{"compound": "(110)-oriented PdSrTe surface", "space_group": "No. 109", "system": "t_film = 4.7 Å", "method": "r²SCAN", "specific surface energy [J/m²]": 0.57}
{"compound": "Al6As5Se", "space_group": "C2/m", "method": "SOGGA", "E_f [eV/atom]": -0.29}
{"compound": "TiSnSe4", "space_group": "P-1", "method": "r2SCAN+D3(BJ)", "remark": "doubtful: the cell's symmetry or starting geometry may have kept it from a lower structure", "DOS near E_F (about ±0.4 eV) [states/eV per atom]": 0.285}
{"compound": "CuSiO3", "space_group": "No. 51", "system": "Al_Si center, x_Al = 12.5%", "method": "r2SCAN+rVV10", "remark": "not the ground state", "cell spin magnetic moment [Bohr magnetons]": 7, "maximum atom-resolved spin moment [Bohr magnetons]": 0.693}
{"compound": "CoScBN", "space_group": "No. 129", "system": "In_Sc center, sublattice concentration 1/8", "method": "r2SCAN+SOC", "ΔE_sub [eV]": 5.05}
{"compound": "GeSi3C3Sn", "space_group": "No. 38", "method": "GGA-PBEsol", "shear sound speed (polycrystalline) [km/s]": 4.240, "θ_D^el [K]": 583.0}
{"compound": "Au3BaSi", "space_group": "No. 12", "system": "Hf_Ba center, sublattice concentration 1/6", "method": "GGA-PBEsol", "ΔE_sub [eV]": 2.20}
{"compound": "(0001)-oriented Y4La surface", "space_group": "No. 166", "system": "t_film = 14.4 Å", "method": "r²SCAN", "mean NN distance [Å]": 3.533, "slab thickness between the outermost nuclei [Å]": 11.67, "shortest nearest-neighbor distance [Å]": 3.505}
{"compound": "Cu6Pt2Mn", "space_group": "No. 12", "method": "r2SCAN+rVV10", "remark": "not the ground state", "magnetization M [μB/atom]": 0.47}
{"compound": "AlIn2PAs2", "space_group": "No. 1", "method": "SCAN", "calculated largest energy gap near the Fermi level [eV]": 0.953, "calculated HOMO-LUMO energy gap ΔE_HL [eV]": 0.953}
{"compound": "(11-20)-oriented TiAlSiN surface", "space_group": "No. 186", "system": "t_film = 7.1 Å", "method": "GGA-PBEsol", "remark": "doubtful: the cells may differ in a second way, such as a distortion that only some of them made, so their differences needn't come from the stated change", "DOS near E_F (about ±0.2 eV) [states/eV per atom]": 0.469}
{"compound": "TeOS", "space_group": "No. 11", "method": "MACE-MPA-0+D3(BJ) (machine-learned potential)", "volume [Å³ per atom]": 20.1}